MnFeO3 (Pnma) | r2SCAN meta-GGA | magnetic moment per atom 0.00 μB/atom